DFT results

r2SCAN run on amorphous oxide with a metal composition of In:Ga:Zn = 2:1:1, O atom (bonded to 3 In and 1 Zn; 3.59 Å from the defect) at an O vacancy (charge 0; the missing O was bonded to 2 In and 2 Zn; nearest metals Zn at 1.6 Å, Zn at 1.9 Å, In at 2.1 Å, In at 2.5 Å and Ga at 3.4 Å) (remark: not checked against measurements; a learned potential made the glass; with the core hole its sign may differ) finished: initial-state oxygen 1s core-electron binding energy minus its mean value in the film without defects = 0.78 eV, O 1s binding energy shift in the initial-state approximation, relative to the same atom without the defect = -0.24 eV
transition-state theory with Eckart tunneling on ωB97M-V//ωB97X-D3(BJ) run on vapor-phase ligand metathesis of MoBr₄ with SiH₂Cl₂ giving MoBr₃Cl and SiH₂BrCl (remark: not checked against measurements) finished: decadic logarithm of the fraction of reactive collisions in the infinite-pressure limit at 100 °C = -16.5, decadic logarithm of the fraction of reactive collisions in the infinite-pressure limit at 200 °C = -14.1, decadic logarithm of the fraction of reactive collisions in the infinite-pressure limit at 300 °C = -12.4, decadic logarithm of the fraction of reactive collisions in the infinite-pressure limit at 400 °C = -11.3
r2SCAN run on amorphous oxide of In and Zn in the atomic ratio 2:1, Zn atom (neighbours O at 1.92, 2.05, 2.08, 2.10 and 2.11 Å; nearest metal Zn at 2.97 Å), quenched sample no. 1, free of defects (remark: not checked against measurements; a learned potential made the glass) finished: initial-state zinc 1s core-electron binding energy minus its mean value in the film without defects = -0.62 eV
RPBE ΔSCF on r2SCAN+rVV10 geometries run on bare Ru(0001), surface Ru atom (bonded to 9 Ru, and to F of the adsorbate; level with the adsorbate-free surface's top heavy atom) beside intact adsorbed CF2, coverage 0.99 per nm² (remark: its lab check passed, but had no case like this) finished: ruthenium 3d5/2 electron binding energy below the Fermi level after calibration against a single experimental peak = 279.68 eV, Ru 3d5/2 BE shift from the substrate signal = -0.31 eV
r2SCAN run on InGaZnO₄ in the amorphous state, O atom (bonded to 2 In and 1 Ga; to 3 In and 1 Ga without the defect; 2.24 Å from the defect) at an O vacancy (charge +2; the missing O was bonded to 3 In and 1 Ga; nearest metals In at 2.1 Å, Ga at 2.3 Å, In at 2.5 Å, In at 3.0 Å and Ga at 3.3 Å) (remark: such values missed their lab check; a learned potential made the glass; includes a lasting rearrangement of the glass) finished: ¹⁷O NMR quadrupolar coupling parameter C_Q = 6.17 MHz, electric-field-gradient (EFG) asymmetry η = 0.25
r2SCAN run on CoAl in Pm-3m, Cl migration by the interstitial mechanism, at the highest saddle for diffusion in three dimensions, Cl next to 2 Co and 3 Al (remark: run without spin, though r2SCAN would give the crystal moments) finished: closest Cl-Co contact = 1.95 Å, closest Cl-Al contact = 2.04 Å, d(Cl–nearest ideal Co site) = 1.48 Å, Cl jump distance = 1.06 Å
DD-PBE0 on r2SCAN+rVV10 geometries run on TiO₂ (rutile), (100) film strained 25% of the way to the lattice of MoO2, space group Pnnm (remark: not checked against measurements) finished: theoretical bandgap = 3.05 eV
r2SCAN+rVV10 run on O-deficient, N-doped tetragonal ZrO₂ (P42/nmc) with 3.12% N on anion sites and 1.56% compensating vacancies on O sites, clamping: polar-phase (001) plane at 0% biaxial strain, orientation: lowest in energy for this phase, cell: Zr₃₂O₆₁N₂ finished: mean BEC of Zr = 5.40 e, mean BEC of O = -2.72 e, mean BEC of N = -3.35 e
rev-vdW-DF2//r2SCAN+rVV10 run on clean (111) facet of Cu, reaction [C4H9S]* + AlMe3 → Me* + [C4H9S]AlMe2 (AlMe3 = trimethylaluminium) at a full inhibitor layer of butanethiol (bound by BuSH → C4H9S* + ½ H2; 6.1 per nm²), supercell area of 1.48 nm² (remark: not checked against measurements) finished: reaction energy from the separated reactants to the separated products = 1.30 eV
r2SCAN-D4/SMD//B3LYP-D4 with no outer waters run on formation of [Ti(C₆H₄NO₂)(OH)₃(H₂O)] from [Ti(OH)₄(H₂O)₂] and C₆H₅NO₂ in aqueous solution with release of 2 H₂O, ligand, in any protonation state: picolinate (remark: not checked against measurements, and ωB97M-V/SMD's mean absolute error on binding constants is 8.1 log units) finished: log K value for the reaction at 25 °C = 8.9
r2SCAN+rVV10 run on substrate-free HfO₂ film 6 cation layers thick, cut parallel to the (-111) plane of the monoclinic P21/c crystal, bare, doped with 1 La for Hf and 1 F for O per 44 Å² cell, dopants in the outermost cation layer (remark: not checked against measurements) finished: solution energy (taking up hexagonal La2O3 and HF and giving off monoclinic HfO2 and H2O) = -2.507 eV per La, doping-induced shift of the dopant-side vacuum level relative to the far-side vacuum level = -0.99 eV
CCSD(T)//ωB97X-D3(BJ) run on gas-phase dissociative electron attachment e⁻ + MgMeCl → MgCl⁻ + CH3 (remark: not checked against measurements) finished: thermodynamic energy threshold E_thr at 0 K = 1.16 eV
rev-vdW-DF2 on r2SCAN+rVV10 geometries run on single Hf atom on freestanding pristine monolayer 1T-HfS₂ (remark: not checked against measurements) finished: activation energy for penetration of the sheet from the site where it lands = 2.38 eV
r2SCAN run on zinc-blende SiGe in F-43m, Sb on Si's site next to a vacancy of Ge, an ordered alloy, net spin 1 μB at charge 0 and 0 μB at charge -1 (remark: the same atoms are lower as another defect; may be a broken-symmetry spin state; it has rearranged away from the named sites; a lower electronic state was found; from an extrapolated curve; such values missed their lab check) finished: reorganisation energy λ for q = 0, starting at the q = -1 equilibrium geometry = 0.23 eV
rev-vdW-DF2 run on atomic H on the ferromagnetic Ni(111) surface, 2.1 H/nm², most stable site finished: lowest of the three H normal-mode frequencies in a rigid host = 858 cm-1, ν_mid(H) (middle of 3 modes, fixed host) = 861 cm-1, highest of three vibrational eigenfrequencies with only the H atom free to move = 1130 cm-1
rev-vdW-DF2 on r2SCAN+rVV10 geometries run on hydrogenated amorphous silicon, with 10% H (modelled as H12Si108), one CO molecule, at one cell's lowest site, centred 2.88 Å from the nearest atom of the undisturbed glass, closest contact C to Si 2.62 Å (remark: not checked against measurements; a learned potential made the glass; for the intact gas, which may also react with the glass) finished: solution energy (relative to the free gas, negative if bound) = 0.14 eV